First-principles data

1. free-standing α-Al₂O₃(011̄2) slab (corundum, R3̄c) with 8 cation layers, reference cell for hkl: 4.8 × 4.8 × 13.0 Å, adsorbate loading per face: 2 HF per 24 Å²: r2SCAN+rVV10 (remark: not checked against measurements) effective coordination number in cation layer 1 (counted from the surface, mean of both faces) 5.2, effective coordination number in cation layer 2 (counted from the surface, mean of both faces) 5.8, effective coordination number in cation layer 3 (counted from the surface, mean of both faces) 5.8, effective coordination number in cation layer 4 (counted from the surface, mean of both faces) 5.8
2. cubic titanium nitride (TiN) (Fm3̄m, No. 225), step edge parallel to [010] between (100) terraces, non-reconstructed (201) vicinal slab, 1 ML step height, 4.2 Å terrace width: r2SCAN+rVV10 on rescaled PBEsol geometries (remark: this method missed its lab check) step formation energy per period 1225 meV, step formation energy per length 289.4 meV/Å
3. H at an interstitial site in amorphous In-Ga-Zn oxide (In:Ga:Zn = 2:1:2 at. ratio), averaged over sites: HSE06 (relaxed in HSE06) (remark: a learned potential made the glass; not checked against measurements; the RPA puts such levels lower in energy; some of its traps are shallow in r2SCAN, and may ionise in a larger cell) transition level below conduction band (+1/-1) -0.76 eV, transition level below conduction band (+1/-1, after any downhill hop at each charge) -0.76 eV
4. oxygen adatom on a free-standing trigonal-prismatic (2H) WSe₂ monolayer: rev-vdW-DF2 most stable charge with Fermi level in mid gap 0.00 e